First-principles data

Q: What does DFT-r2SCAN give for TaW2Ru (Pm, no. 6)?
A: The Ru-site bond length averaged over the 8 nearest neighbours is 2.744 Å.